{"formula": "tetragonal AlGaPt2Sr", "sg": "I-4m2, No. 119", "case": "Ir_Pt, sublattice concentration 1/10", "xc": "PET-OMat-S (machine-learned potential)", "substitution energy [eV]": 0.83}
{"formula": "hexagonal Co4WTa", "sg": "P6_3mc, No. 186", "xc": "GGA-PBEsol", "remark": "without LO-TO splitting", "highest zone-center phonon [cm-1]": 401}
{"formula": "tetragonal KRbH2I4", "sg": "I422, No. 97", "xc": "evGW@r2SCAN", "calculated band gap [eV]": 6.55}
{"formula": "rhombohedral Al2Ti5C3", "sg": "R-3m, No. 166", "case": "Mg_Al, sublattice concentration 1/8", "xc": "r²SCAN", "density of states within about 0.4 eV of the Fermi level [states/eV per atom]": 0.358}
{"formula": "tetragonal Ti2Zr2HfN5", "sg": "I4mm, No. 107", "case": "v_Ti (q = 0) (site 1 of 2), 50-atom simulation cell, with respect to the elemental phases", "xc": "GGA-PBEsol", "remark": "doubtful", "formation energy [eV]": 2.61}
{"formula": "SrPdAgGe2", "sg": "I-4m2", "case": "Co substituting for Pd, 1 in 5", "xc": "SOGGA", "density of states within about 0.4 eV of the Fermi level [states/eV per atom]": 0.516, "spin polarisation near the Fermi level [%]": -10.22, "net spin moment of the cell [μB]": 1.153, "largest spin moment on one atom [μB]": 1.178}
{"formula": "tetragonal AgSbHF5", "sg": "I4mm, No. 107", "xc": "r²SCAN", "formation energy [eV/atom]": -1.83}
{"formula": "tetragonal ScGdGe (001)", "sg": "I4/mmm, No. 139", "case": "15.5 Å thin film", "xc": "HSE", "density of states within about 0.2 eV of the Fermi level [states/eV per atom]": 0.335, "spin polarisation near the Fermi level [%]": 40.10, "largest spin moment on one atom [μB]": 7.429}
{"formula": "alpha-CsReO4", "sg": "I41/amd", "xc": "SevenNet-0 (machine-learned potential)", "formation energy [eV/atom]": -1.94, "experimental value": "CsReO4 (Pnma): formation enthalpy = -1076 kJ/mol (298 K)"}
{"formula": "monoclinic cobaltic chloride", "sg": "C2/m, No. 12", "case": "freestanding sheet, 1L", "xc": "HLE17", "electron affinity [eV]": 7.27}
{"formula": "rhombohedral Cu2NiMg4", "sg": "R-3m, No. 166", "case": "Cu_i (q = 0), 28-site supercell", "xc": "HSE", "density of states within about 0.4 eV of the Fermi level [states/eV per atom]": 0.305}
{"formula": "trigonal HfCrCN", "sg": "P3m1, No. 156", "case": "v_Hf (q = 0) (next to 3 C and 3 N), 48-site supercell", "xc": "r²SCAN", "mean outward shift of the defect site's first shell of neighbours [Å]": 0.119, "largest shift of a host atom [Å]": 0.148}
{"formula": "tetragonal Ti3Hf2CN4 (110)", "sg": "I4mm, No. 107", "case": "6.5 Å thin film", "xc": "HSE", "calculated band gap [eV]": 0.00}
{"formula": "orthorhombic GeSi7C7Sn", "sg": "Pmm2, No. 25", "case": "C_i (q = 0), 32-atom simulation cell, with respect to the elemental phases", "xc": "MS0", "remark": "doubtful: it includes the strain energy of another functional's geometry", "formation energy [eV]": 3.29}
{"formula": "hexagonal SrHOBr (11-20)", "sg": "P6_3mc, No. 186", "case": "10.4 Å thin film", "xc": "GGA-PBEsol", "electron affinity [eV]": 1.79}
{"formula": "chalcopyrite CuGaS2", "sg": "I-42d", "case": "Sb substituting for S, 1 in 16", "xc": "r²SCAN", "substitution energy [eV]": 2.41}
{"formula": "monoclinic Pt4La3Ge2", "sg": "C2/m, No. 12", "case": "v_La (q = 0) (site 2 of 2), 27-atom simulation cell, with respect to the elemental phases", "xc": "BLYP", "remark": "doubtful: it includes the strain energy of another functional's geometry", "formation energy [eV]": 3.06}
{"formula": "tetragonal Ga2PtRhCa (100)", "sg": "P4/nmm, No. 129", "case": "6.4 Å thin film", "xc": "MACE-MPA-0 (machine-learned potential)", "surface energy [J/m2]": 1.09}
{"formula": "monoclinic Cr3VNb2W2C6", "sg": "Pm, No. 6", "xc": "r²SCAN", "mean distance from V to its 3 nearest neighbours [Å]": 2.058, "mean distance from Cr to its 3 nearest neighbours [Å]": 1.972}
{"formula": "monoclinic Zn2HgSSe2", "sg": "Cm, No. 8", "xc": "Stillinger-Weber (force field)", "volume [Å³/atom]": 23.5}
{"formula": "monoclinic AuY6Se5", "sg": "C2/m, No. 12", "xc": "GGA-PBEsol", "shortest distance between two atoms [Å]": 2.849}
{"formula": "trigonal SnFe2Sr3O9", "sg": "P-3m1, No. 164", "xc": "GGA-PBEsol", "volume [Å³/atom]": 11.8}
{"formula": "monoclinic ZnInLaSe3", "sg": "P2_1/m, No. 11", "xc": "AM05", "electron effective mass [m_e]": 0.30}
{"formula": "monoclinic HfSeTe", "sg": "C2/m, No. 12", "case": "freestanding sheet, 1L", "xc": "LDA", "density of states within about 0.2 eV of the Fermi level [states/eV per atom]": 0.162}